First-principles data

## Al2Se3S2 (Cm), uniaxial [010] strain of -2%
DFT (PBEsol) results
average volume per atom: 22.0 Å³ per atom